1. a Si vacancy near the interface of SiO2 on 4H-SiC(1-100), 2.8 Å into the 4H-SiC from interface 1, at a site bonded to 4 C: HSE06 (remark: one site in one model; this method missed its lab check) A_iso(C-13) at the site of maximum spin density, q = -3 123.6 MHz